{"formula": "HfTi4N5", "sg": "I4/mmm, tetragonal", "xc": "AM05", "density of electronic states g(E) within roughly 0.2 eV on either side of the Fermi level [states/eV per atom]": 0.413}